Calculated properties

Q: What does RPBE ΔSCF on r2SCAN+rVV10 geometries give for a surface Al atom (bonded to 2 Ni and Al, and to 2 F and Cl of the adsorbate; 1.5 Å above the adsorbate-free surface's top heavy atom) beside reacted ClF3 (split into Cl (on Al and Ni) and 3 × F (on Al)) on bare NiAl(110) surface (1.08 nm⁻² coverage) (remark: its lab check passed, but had no case like this; its calibration, in a metal, may not carry over; other products may be lower)?
A: The core-level Al 2p3/2 binding energy (from the Fermi level, calibrated to one measured line) is 73.62 eV.

Task: estimate the PBEsol ΔSCF on r2SCAN+rVV10 geometries result for a surface Al atom (bonded to 6 Al, and to N of the adsorbate; 0.7 Å above the adsorbate-free surface's top heavy atom) beside intact adsorbed SiMe3(NMe2) on bare Al(111) slab (0.91 nm⁻² coverage) (remark: its lab check passed, but had no case like this).
Answer: core-level Al 2p3/2 binding energy (from the Fermi level, calibrated to one measured line) 73.15 eV and core-level Al 2p3/2 binding-energy shift (relative to the substrate's own line) 0.51 eV

Q: What does PBEsol ΔSCF on r2SCAN+rVV10 geometries give for a surface Al atom (bonded to 5 O; 1.4 Å below the adsorbate-free surface's top heavy atom) beside intact adsorbed PF5 on hydroxylated α-Al2O3(0001) surface with 15.3 bridging OH groups per nm² (0.73 nm⁻² coverage) (remark: its lab check passed, but had no case like this; its calibration, in a metal, may not carry over; at best metastable, as a reacted form is lower; a bond of the surface opens)?
A: The core-level Al 2p3/2 binding energy (from the vacuum level of the adsorbate-free surface, calibrated to one measured line) is 77.83 eV.

Task: estimate the PBEsol ΔSCF on r2SCAN+rVV10 geometries result for a surface Al atom (bonded to 6 Ru and 3 Al, and to Cl of the adsorbate; level with the adsorbate-free surface's top heavy atom; one of 2 alike) beside reacted Cl2 (split into 2 × Cl (on Al and Ru)) on bare RuAl(110) surface (1.00 nm⁻² coverage) (remark: its lab check passed, but had no case like this; its calibration, in a metal, may not carry over; other products may be lower).
Answer: core-level Al 2p3/2 binding energy (from the Fermi level, calibrated to one measured line) 72.35 eV

Task: estimate the PBEsol ΔSCF on r2SCAN+rVV10 geometries result for a surface Al atom (bonded to 3 N, and to Cl of the adsorbate; 0.1 Å above the adsorbate-free surface's top heavy atom) beside reacted SiCl4 (split into Cl3Si (on Al and N) and Cl (on Al)) on bare AlN(10-10) surface (1.08 nm⁻² coverage) (remark: its lab check passed, but had no case like this; its calibration, in a metal, may not carry over; other products may be lower).
Answer: core-level Al 2p3/2 binding energy (from the vacuum level of the adsorbate-free surface, calibrated to one measured line) 78.59 eV

Q: What does r2SCAN ΔSCF on r2SCAN+rVV10 geometries give for an Al atom (in C4H10Al; bonded to 2 C, and to Si of the surface) of the adsorbed product of the step Si-H* + AlEt3 → Si-AlEt2* + C2H6 on Si(100)-(2×1), with one H on each dimer atom (coverage 0.85 per nm²) (remark: its lab check passed, but had no case like this; its calibration, in a metal, may not carry over; the product may have lower forms)?
A: The core-level Al 2p3/2 binding energy (from the vacuum level of the adsorbate-free surface, calibrated to one measured line) is 77.86 eV.

Task: estimate the r2SCAN ΔSCF on r2SCAN+rVV10 geometries result for an Al atom (in C4H10Al; bonded to 2 C, and to 2 O of the surface) of reacted AlEt3 (split into C4H10Al (on O) and C2H5 (on Ga)) on amorphous InGaZnO4 surface at a coverage of 6.9 OH per nm² (0.86 nm⁻² coverage) (remark: its lab check passed, but had no case like this; one small patch, and a learned potential made the glass; the surface is metastable, as it has a lower form; its calibration, in a metal, may not carry over; other products may be lower).
Answer: core-level Al 2p3/2 binding energy (from the vacuum level of the adsorbate-free surface, calibrated to one measured line) 77.89 eV

Q: What does HSE06 ΔSCF on r2SCAN+rVV10 geometries give for an Al atom (in C9H23Al2O2; bonded to 2 O and 2 C) of the adsorbed product of the step O-SiMe3* + [AlMe2(OiPr)]2 → O-Al2Me3(OiPr)2* + SiMe4 (earlier: SiMe3(NMe2) binds at O-H and loses NMe2 as HNMe2) on hydroxylated α-cristobalite SiO2(101) (single silanols, 4.9 OH/nm²) (0.61 nm⁻² coverage) (remark: its lab check passed, but had no case like this; its calibration, in a metal, may not carry over; the product may have lower forms)?
A: The core-level Al 2p3/2 binding energy (from the vacuum level of the adsorbate-free surface, calibrated to one measured line) is 79.00 eV.